Relaxed structures from a DFT study of AlH2(Me-amd) adsorbed on Al-terminated Ni2Al3(10-11)

They can include metastable forms and reference structures, such as a clean host or a free molecule. Learned potentials proposed many of the starting structures, and made any amorphous part.

A slab (Al61C4H11N2Ni30), relaxed in rev-vdW-DF2 with the first 50 atoms held:
108
Lattice="11.7163 0 0 -5.5533 10.3166 0 0 0 25" pbc="T T F"
Al 5.361 1.13 6
Al 1.908 3.193 6
Al -1.546 5.256 6
Al 6.716 7.32 6
Al 3.262 9.383 6
Al 2.685 0.572 6.107
Al 8.154 1.882 6.054
Al -0.769 2.635 6.107
Al 4.7 3.946 6.054
Al 7.493 4.698 6.107
Al 1.246 6.009 6.054
Al 4.039 6.762 6.107
Al -2.208 8.072 6.054
Al 0.585 8.825 6.107
Al 6.055 10.136 6.054
Ni 9.837 0.777 7.418
Ni 6.383 2.841 7.418
Ni 2.929 4.904 7.418
Ni -0.524 6.967 7.418
Ni -3.978 9.031 7.418
Ni 7.162 0.221 7.528
Ni 3.708 2.284 7.528
Ni 0.254 4.348 7.528
Ni -3.2 6.411 7.528
Ni 5.063 8.474 7.528
Al 2.598 0.427 8.839
Al -0.856 2.49 8.839
Al 7.407 4.553 8.839
Al 3.953 6.617 8.839
Al 0.499 8.68 8.839
Al 5.391 1.179 8.892
Al 8.184 1.932 8.946
Al 1.937 3.243 8.892
Al 4.73 3.995 8.946
Al -1.517 5.306 8.892
Al 1.276 6.059 8.946
Al 6.746 7.369 8.892
Al -2.178 8.122 8.946
Al 3.292 9.433 8.892
Al 6.085 10.185 8.946
Ni 7.074 0.074 10.257
Ni 3.62 2.138 10.257
Ni 0.166 4.201 10.257
Ni -3.287 6.264 10.257
Ni 4.975 8.328 10.257
Ni 0.945 1.582 10.366
Ni 9.207 3.645 10.366
Ni 5.753 5.708 10.366
Ni 2.299 7.771 10.366
Ni -1.155 9.835 10.366
Al 4.644 3.861 11.625
Al 1.192 5.907 11.617
Al 2.61 0.457 11.735
Al 8.099 1.796 11.664
Al -0.849 2.467 11.721
Al 7.42 4.589 11.693
Al -1.495 5.361 11.738
Al 3.963 6.624 11.685
Al -2.255 8 11.655
Al 0.529 8.721 11.725
Al 3.322 9.495 11.747
Al 6 10.049 11.683
Al 5.414 1.229 11.765
Al 1.962 3.269 11.768
Al 6.774 7.414 11.759
Ni 9.136 3.523 13.129
Ni 2.171 7.533 13.133
Ni 6.405 2.951 13.2
Ni 5.637 5.54 13.151
Ni -0.494 7.027 13.227
Ni -1.195 9.671 13.247
Ni 0.821 1.37 13.274
Ni 2.992 4.963 13.251
Ni -3.924 9.114 13.268
Ni 9.859 0.858 13.454
Al 4.581 3.689 14.426
Al 7.487 4.745 14.449
Al -1.653 5.318 14.44
Al 1.034 5.637 14.371
Al 4.093 6.836 14.425
Al 3.157 9.294 14.395
Al 2.762 0.606 14.513
Al 5.454 1.117 14.503
Al 7.994 1.931 14.467
Al -0.657 2.869 14.474
Al 1.985 3.133 14.474
Al 6.746 7.259 14.458
Al -2.338 7.879 14.46
Al 0.562 8.679 14.511
Al 5.935 9.768 14.551
Al 9.905 0.958 15.941
N 1.74 9.462 15.883
C 6.842 0.535 16.173
H -1.025 2.433 16.226
N 8.076 1.436 16.406
H 5.625 10.246 16.41
H 2.515 7.697 16.753
C 2.09 8.657 17.082
H 7.023 3.132 17.192
H -0.475 10.163 17.196
C 5.887 0.575 17.366
C 7.908 2.509 17.411
H 8.789 3.167 17.378
H 5.408 1.558 17.475
H 1.209 8.448 17.709
H 2.851 9.167 17.697
H 6.376 0.323 18.324
H 7.812 2.107 18.432

A slab (Al61C4H11N2Ni30), relaxed in rev-vdW-DF2 with the first 50 atoms held:
108
Lattice="11.7163 0 0 -5.5533 10.3166 0 0 0 25" pbc="T T F"
Al 5.361 1.13 6
Al 1.908 3.193 6
Al -1.546 5.256 6
Al 6.716 7.32 6
Al 3.262 9.383 6
Al 2.685 0.572 6.107
Al 8.154 1.882 6.054
Al -0.769 2.635 6.107
Al 4.7 3.946 6.054
Al 7.493 4.698 6.107
Al 1.246 6.009 6.054
Al 4.039 6.762 6.107
Al -2.208 8.072 6.054
Al 0.585 8.825 6.107
Al 6.055 10.136 6.054
Ni 9.837 0.777 7.418
Ni 6.383 2.841 7.418
Ni 2.929 4.904 7.418
Ni -0.524 6.967 7.418
Ni -3.978 9.031 7.418
Ni 7.162 0.221 7.528
Ni 3.708 2.284 7.528
Ni 0.254 4.348 7.528
Ni -3.2 6.411 7.528
Ni 5.063 8.474 7.528
Al 2.598 0.427 8.839
Al -0.856 2.49 8.839
Al 7.407 4.553 8.839
Al 3.953 6.617 8.839
Al 0.499 8.68 8.839
Al 5.391 1.179 8.892
Al 8.184 1.932 8.946
Al 1.937 3.243 8.892
Al 4.73 3.995 8.946
Al -1.517 5.306 8.892
Al 1.276 6.059 8.946
Al 6.746 7.369 8.892
Al -2.178 8.122 8.946
Al 3.292 9.433 8.892
Al 6.085 10.185 8.946
Ni 7.074 0.074 10.257
Ni 3.62 2.138 10.257
Ni 0.166 4.201 10.257
Ni -3.287 6.264 10.257
Ni 4.975 8.328 10.257
Ni 0.945 1.582 10.366
Ni 9.207 3.645 10.366
Ni 5.753 5.708 10.366
Ni 2.299 7.771 10.366
Ni -1.155 9.835 10.366
Al 8.1 1.791 11.648
Al 4.64 3.88 11.634
Al 6.025 10.052 11.634
Al 2.61 0.434 11.706
Al 5.404 1.232 11.748
Al -0.833 2.517 11.711
Al 7.42 4.586 11.711
Al -1.477 5.373 11.695
Al 1.185 5.916 11.695
Al 3.954 6.631 11.706
Al -2.261 7.974 11.695
Al 0.511 8.7 11.729
Al 3.331 9.469 11.748
Al 1.969 3.284 11.786
Al 6.766 7.417 11.786
Ni 9.903 0.846 13.238
Ni 0.832 1.399 13.188
Ni 6.413 2.931 13.238
Ni 9.093 3.454 13.192
Ni 5.646 5.523 13.188
Ni -0.487 7.03 13.21
Ni 2.2 7.614 13.192
Ni -1.247 9.673 13.191
Ni 2.932 5.048 13.334
Ni -3.853 9.101 13.334
Al 2.75 0.745 14.426
Al 5.383 1.115 14.426
Al 8 1.624 14.432
Al 4.468 3.641 14.38
Al -1.559 5.236 14.369
Al 4.161 6.901 14.426
Al 3.239 9.395 14.426
Al 5.896 9.786 14.38
Al -0.776 2.632 14.477
Al 1.743 3.306 14.481
Al 7.494 4.691 14.477
Al 6.893 7.229 14.481
Al 0.598 8.847 14.559
Al 1.112 6.01 14.684
Al -2.144 7.955 14.683
H -1.696 5.006 16.161
N 0.727 6.69 16.547
N -1.364 7.938 16.546
C 0.186 8.16 16.452
Al -1.016 6.146 17.137
H 2.753 7.027 17.173
H -2.029 9.882 17.171
H 2.121 5.383 17.426
H -3.177 8.545 17.423
C 1.86 6.452 17.473
C -2.112 8.822 17.471
H 1.796 9.141 17.497
H 0.286 10.043 17.495
C 0.705 9.029 17.585
H 1.619 6.697 18.519
H -1.784 8.727 18.517
H 0.479 8.652 18.598
H -1.218 5.809 18.681

A slab (Al61C4H11N2Ni30), relaxed in rev-vdW-DF2 with the first 50 atoms held:
108
Lattice="11.7163 0 0 -5.5533 10.3166 0 0 0 25" pbc="T T F"
Al 5.361 1.13 6
Al 1.908 3.193 6
Al -1.546 5.256 6
Al 6.716 7.32 6
Al 3.262 9.383 6
Al 2.685 0.572 6.107
Al 8.154 1.882 6.054
Al -0.769 2.635 6.107
Al 4.7 3.946 6.054
Al 7.493 4.698 6.107
Al 1.246 6.009 6.054
Al 4.039 6.762 6.107
Al -2.208 8.072 6.054
Al 0.585 8.825 6.107
Al 6.055 10.136 6.054
Ni 9.837 0.777 7.418
Ni 6.383 2.841 7.418
Ni 2.929 4.904 7.418
Ni -0.524 6.967 7.418
Ni -3.978 9.031 7.418
Ni 7.162 0.221 7.528
Ni 3.708 2.284 7.528
Ni 0.254 4.348 7.528
Ni -3.2 6.411 7.528
Ni 5.063 8.474 7.528
Al 2.598 0.427 8.839
Al -0.856 2.49 8.839
Al 7.407 4.553 8.839
Al 3.953 6.617 8.839
Al 0.499 8.68 8.839
Al 5.391 1.179 8.892
Al 8.184 1.932 8.946
Al 1.937 3.243 8.892
Al 4.73 3.995 8.946
Al -1.517 5.306 8.892
Al 1.276 6.059 8.946
Al 6.746 7.369 8.892
Al -2.178 8.122 8.946
Al 3.292 9.433 8.892
Al 6.085 10.185 8.946
Ni 7.074 0.074 10.257
Ni 3.62 2.138 10.257
Ni 0.166 4.201 10.257
Ni -3.287 6.264 10.257
Ni 4.975 8.328 10.257
Ni 0.945 1.582 10.366
Ni 9.207 3.645 10.366
Ni 5.753 5.708 10.366
Ni 2.299 7.771 10.366
Ni -1.155 9.835 10.366
Al 4.663 3.851 11.629
Al 1.187 5.909 11.626
Al 2.606 0.444 11.738
Al 8.098 1.793 11.656
Al -0.84 2.493 11.707
Al 7.411 4.566 11.682
Al -1.501 5.367 11.742
Al 3.973 6.625 11.686
Al -2.261 8.015 11.659
Al 0.519 8.725 11.726
Al 3.31 9.486 11.741
Al 5.978 10.037 11.717
Al 5.413 1.224 11.795
Al 1.971 3.269 11.754
Al 6.781 7.411 11.768
Ni 9.142 3.519 13.148
Ni 2.191 7.56 13.112
Ni 9.855 0.859 13.21
Ni 0.828 1.398 13.225
Ni 2.993 4.954 13.235
Ni 5.635 5.531 13.164
Ni -0.499 7.039 13.238
Ni 6.462 2.938 13.254
Ni -3.981 9.15 13.328
Ni -1.209 9.657 13.297
Al 1.891 3.181 14.443
Al 4.56 3.639 14.401
Al 7.55 4.852 14.396
Al -1.529 5.244 14.442
Al 1.103 5.735 14.397
Al 4.036 6.791 14.434
Al -2.424 7.781 14.419
Al 3.27 9.341 14.426
Al 2.758 0.654 14.505
Al 5.507 1.104 14.547
Al 8.148 1.867 14.501
Al 6.59 7.379 14.457
Al 0.616 8.695 14.497
Al -0.758 2.65 14.552
Al 5.903 10.038 14.747
N 1.797 9.444 15.874
C 6.862 0.499 16.198
H -1.101 2.38 16.242
N 8.082 1.414 16.387
Al 10.002 0.788 16.707
H 2.591 7.667 16.718
H 6.911 3.108 16.995
C 2.138 8.61 17.061
H 8.67 3.268 17.221
C 7.827 2.563 17.289
H -0.403 10.056 17.27
C 5.943 0.49 17.421
H 5.439 1.457 17.558
H 1.247 8.366 17.659
H 2.872 9.114 17.715
H 10.1 0.706 18.312
H 7.733 2.249 18.34
H 6.473 0.247 18.358

A slab (Al61C4H11N2Ni30), relaxed in rev-vdW-DF2 with the first 50 atoms held:
108
Lattice="11.7163 0 0 -5.5533 10.3166 0 0 0 25" pbc="T T F"
Al 5.361 1.13 6
Al 1.908 3.193 6
Al -1.546 5.256 6
Al 6.716 7.32 6
Al 3.262 9.383 6
Al 2.685 0.572 6.107
Al 8.154 1.882 6.054
Al -0.769 2.635 6.107
Al 4.7 3.946 6.054
Al 7.493 4.698 6.107
Al 1.246 6.009 6.054
Al 4.039 6.762 6.107
Al -2.208 8.072 6.054
Al 0.585 8.825 6.107
Al 6.055 10.136 6.054
Ni 9.837 0.777 7.418
Ni 6.383 2.841 7.418
Ni 2.929 4.904 7.418
Ni -0.524 6.967 7.418
Ni -3.978 9.031 7.418
Ni 7.162 0.221 7.528
Ni 3.708 2.284 7.528
Ni 0.254 4.348 7.528
Ni -3.2 6.411 7.528
Ni 5.063 8.474 7.528
Al 2.598 0.427 8.839
Al -0.856 2.49 8.839
Al 7.407 4.553 8.839
Al 3.953 6.617 8.839
Al 0.499 8.68 8.839
Al 5.391 1.179 8.892
Al 8.184 1.932 8.946
Al 1.937 3.243 8.892
Al 4.73 3.995 8.946
Al -1.517 5.306 8.892
Al 1.276 6.059 8.946
Al 6.746 7.369 8.892
Al -2.178 8.122 8.946
Al 3.292 9.433 8.892
Al 6.085 10.185 8.946
Ni 7.074 0.074 10.257
Ni 3.62 2.138 10.257
Ni 0.166 4.201 10.257
Ni -3.287 6.264 10.257
Ni 4.975 8.328 10.257
Ni 0.945 1.582 10.366
Ni 9.207 3.645 10.366
Ni 5.753 5.708 10.366
Ni 2.299 7.771 10.366
Ni -1.155 9.835 10.366
Al 4.663 3.863 11.63
Al -2.251 7.984 11.639
Al 5.999 10.058 11.624
Al 2.62 0.45 11.701
Al 5.407 1.229 11.74
Al 8.09 1.779 11.689
Al -0.854 2.486 11.679
Al 7.423 4.588 11.733
Al 1.187 5.933 11.654
Al 3.959 6.638 11.705
Al 1.975 3.292 11.75
Al -1.496 5.341 11.801
Al 6.761 7.423 11.755
Al 0.523 8.713 11.75
Al 3.324 9.467 11.765
Ni 0.856 1.384 13.168
Ni 6.459 2.888 13.236
Ni 9.126 3.494 13.17
Ni 5.624 5.534 13.197
Ni 2.176 7.586 13.224
Ni -3.939 9.14 13.222
Ni -1.261 9.632 13.2
Ni 9.844 0.878 13.262
Ni 2.997 4.998 13.252
Ni -0.496 7.013 13.303
Al 5.496 1.038 14.402
Al -0.679 2.662 14.406
Al 1.951 3.16 14.435
Al 4.561 3.627 14.372
Al 1.058 5.662 14.415
Al 4.094 6.908 14.447
Al 6.727 7.301 14.439
Al -2.416 7.784 14.385
Al 3.097 9.492 14.449
Al 5.83 9.823 14.36
Al 2.764 0.642 14.45
Al 7.424 4.693 14.533
Al -1.607 5.203 14.629
Al 0.547 8.771 14.555
Al 8.134 1.905 14.701
H -0.631 2.267 16.137
C 8.019 4.258 16.447
N -2.225 4.784 16.543
N 8.235 2.713 16.558
Al 10.027 3.049 17.138
H 6.296 2.056 17.209
H -2.532 6.806 17.178
H 6.113 4.392 17.447
H 7.032 5.896 17.436
H -0.898 6.147 17.437
H 7.633 0.921 17.485
C 7.358 1.986 17.507
C 7.128 4.805 17.548
C -1.971 5.902 17.477
H 7.459 2.348 18.541
H -2.227 5.659 18.52
H 7.478 4.598 18.575
H -1.285 2.846 18.664

A slab (Al61C4H11N2Ni30), relaxed in rev-vdW-DF2 with the first 50 atoms held:
108
Lattice="11.7163 0 0 -5.5533 10.3166 0 0 0 25" pbc="T T F"
Al 5.361 1.13 6
Al 1.908 3.193 6
Al -1.546 5.256 6
Al 6.716 7.32 6
Al 3.262 9.383 6
Al 2.685 0.572 6.107
Al 8.154 1.882 6.054
Al -0.769 2.635 6.107
Al 4.7 3.946 6.054
Al 7.493 4.698 6.107
Al 1.246 6.009 6.054
Al 4.039 6.762 6.107
Al -2.208 8.072 6.054
Al 0.585 8.825 6.107
Al 6.055 10.136 6.054
Ni 9.837 0.777 7.418
Ni 6.383 2.841 7.418
Ni 2.929 4.904 7.418
Ni -0.524 6.967 7.418
Ni -3.978 9.031 7.418
Ni 7.162 0.221 7.528
Ni 3.708 2.284 7.528
Ni 0.254 4.348 7.528
Ni -3.2 6.411 7.528
Ni 5.063 8.474 7.528
Al 2.598 0.427 8.839
Al -0.856 2.49 8.839
Al 7.407 4.553 8.839
Al 3.953 6.617 8.839
Al 0.499 8.68 8.839
Al 5.391 1.179 8.892
Al 8.184 1.932 8.946
Al 1.937 3.243 8.892
Al 4.73 3.995 8.946
Al -1.517 5.306 8.892
Al 1.276 6.059 8.946
Al 6.746 7.369 8.892
Al -2.178 8.122 8.946
Al 3.292 9.433 8.892
Al 6.085 10.185 8.946
Ni 7.074 0.074 10.257
Ni 3.62 2.138 10.257
Ni 0.166 4.201 10.257
Ni -3.287 6.264 10.257
Ni 4.975 8.328 10.257
Ni 0.945 1.582 10.366
Ni 9.207 3.645 10.366
Ni 5.753 5.708 10.366
Ni 2.299 7.771 10.366
Ni -1.155 9.835 10.366
Al 4.654 3.878 11.649
Al 1.187 5.919 11.631
Al -2.254 7.968 11.616
Al 6.009 10.054 11.642
Al 2.61 0.467 11.681
Al 5.415 1.237 11.733
Al 8.106 1.792 11.678
Al -0.859 2.492 11.744
Al 7.433 4.595 11.746
Al 3.959 6.642 11.721
Al 0.523 8.717 11.716
Al 1.971 3.291 11.758
Al -1.5 5.332 11.751
Al 6.759 7.416 11.774
Al 3.347 9.472 11.769
Ni -1.264 9.678 13.083
Ni 0.854 1.43 13.173
Ni 6.409 2.929 13.232
Ni 9.11 3.447 13.244
Ni 5.638 5.579 13.243
Ni -0.506 7.017 13.206
Ni 2.134 7.565 13.203
Ni -3.87 9.097 13.15
Ni 2.972 4.985 13.27
Ni 9.868 0.821 13.454
Al 2.728 0.591 14.439
Al 5.374 1.058 14.412
Al 4.568 3.697 14.441
Al -1.665 5.309 14.449
Al 1.019 5.672 14.41
Al -2.301 7.924 14.43
Al 2.947 9.397 14.441
Al 6.059 9.846 14.37
Al 1.964 3.142 14.46
Al 3.998 6.822 14.478
Al 6.866 7.254 14.517
Al 0.441 8.783 14.507
Al 7.928 1.769 14.552
Al -0.663 2.781 14.566
Al 7.46 4.674 14.555
N 5.949 8.466 15.835
Al 9.844 0.768 15.959
C 4.558 8.017 16.152
H 8.395 1.633 16.316
H -0.887 2.157 16.317
N 3.673 9.256 16.361
H -4.039 9.341 16.703
C 6.738 8.867 17.03
H 5.278 6.266 17.169
H 1.991 8.236 17.213
C 4.551 7.073 17.357
C 2.636 9.111 17.405
H 1.989 9.999 17.389
H 3.569 6.599 17.495
H 6.186 9.601 17.646
H 6.997 8 17.657
H 4.827 7.559 18.308
H 3.073 9.011 18.411

A slab (Al61C4H11N2Ni30), relaxed in rev-vdW-DF2 with the first 50 atoms held:
108
Lattice="11.7163 0 0 -5.5533 10.3166 0 0 0 25" pbc="T T F"
Al 5.361 1.13 6
Al 1.908 3.193 6
Al -1.546 5.256 6
Al 6.716 7.32 6
Al 3.262 9.383 6
Al 2.685 0.572 6.107
Al 8.154 1.882 6.054
Al -0.769 2.635 6.107
Al 4.7 3.946 6.054
Al 7.493 4.698 6.107
Al 1.246 6.009 6.054
Al 4.039 6.762 6.107
Al -2.208 8.072 6.054
Al 0.585 8.825 6.107
Al 6.055 10.136 6.054
Ni 9.837 0.777 7.418
Ni 6.383 2.841 7.418
Ni 2.929 4.904 7.418
Ni -0.524 6.967 7.418
Ni -3.978 9.031 7.418
Ni 7.162 0.221 7.528
Ni 3.708 2.284 7.528
Ni 0.254 4.348 7.528
Ni -3.2 6.411 7.528
Ni 5.063 8.474 7.528
Al 2.598 0.427 8.839
Al -0.856 2.49 8.839
Al 7.407 4.553 8.839
Al 3.953 6.617 8.839
Al 0.499 8.68 8.839
Al 5.391 1.179 8.892
Al 8.184 1.932 8.946
Al 1.937 3.243 8.892
Al 4.73 3.995 8.946
Al -1.517 5.306 8.892
Al 1.276 6.059 8.946
Al 6.746 7.369 8.892
Al -2.178 8.122 8.946
Al 3.292 9.433 8.892
Al 6.085 10.185 8.946
Ni 7.074 0.074 10.257
Ni 3.62 2.138 10.257
Ni 0.166 4.201 10.257
Ni -3.287 6.264 10.257
Ni 4.975 8.328 10.257
Ni 0.945 1.582 10.366
Ni 9.207 3.645 10.366
Ni 5.753 5.708 10.366
Ni 2.299 7.771 10.366
Ni -1.155 9.835 10.366
Al 8.129 1.799 11.636
Al -2.267 7.996 11.627
Al 5.446 1.232 11.731
Al -0.842 2.512 11.714
Al 4.635 3.868 11.655
Al 7.426 4.586 11.709
Al 1.191 5.924 11.655
Al 3.962 6.643 11.744
Al 6.779 7.405 11.739
Al 0.512 8.698 11.693
Al 5.998 10.031 11.665
Al 2.635 0.477 11.751
Al 1.942 3.289 11.782
Al -1.483 5.35 11.779
Al 3.306 9.472 11.761
Ni 0.859 1.402 13.14
Ni 6.465 2.937 13.233
Ni 9.112 3.482 13.218
Ni 5.649 5.545 13.182
Ni -0.479 7.072 13.22
Ni 2.185 7.583 13.208
Ni -3.967 9.101 13.209
Ni -1.239 9.669 13.151
Ni 9.897 0.812 13.261
Ni 2.932 4.956 13.319
Al 5.285 1.178 14.404
Al 7.977 1.55 14.384
Al -0.78 2.59 14.447
Al 4.615 3.747 14.447
Al 6.632 7.373 14.421
Al -2.362 7.859 14.395
Al 0.643 8.939 14.432
Al 2.059 3.022 14.515
Al 7.507 4.767 14.488
Al -1.623 5.321 14.507
Al 1.066 5.771 14.462
Al 4.023 6.726 14.546
Al 3.354 9.296 14.457
Al 2.714 0.4 14.608
Al 6.021 10.047 14.629
N -0.166 5.015 15.867
C -0.108 3.529 16.172
H 0.002 0.268 16.292
N 1.3 3.039 16.361
Al 1.511 1.086 16.74
H -0.297 6.965 16.685
C -0.292 5.923 17.046
H 2.336 4.784 17.063
H 9.691 3.561 17.197
C -1.004 3.179 17.36
C 2.107 3.752 17.382
H -1.079 2.086 17.475
H 3.074 3.235 17.504
H -1.237 5.759 17.586
H 0.542 5.812 17.752
H 1.559 0.9 18.331
H -0.642 3.586 18.32
H 1.609 3.769 18.364
